DFT results

| Crystal | Case | Functional | Remark | d_min(Ir-Ir) in the cluster [Å] | Shortest interatomic distance to O in the surface [Å] | Cluster net charge from Bader analysis [e] | Σm_Hirshfeld over the cluster atoms (spin only) [μB] | Adhesion energy from a single-point free-cluster reference at the supported geometry (positive if bound) [eV] |
|---|---|---|---|---|---|---|---|---|
| 5 Ir atoms clustered on an α-cristobalite SiO2(101) surface having 4.9 single surface hydroxyls (one OH per Si) per nm² | energetically best arrangement flat on the substrate | r²SCAN+rVV10 | may include a change of the surface itself; the program warned about an electronic state; the flat form isn't level | 2.24 | 2.16 | 0.03 | 1.0 | 2.54 |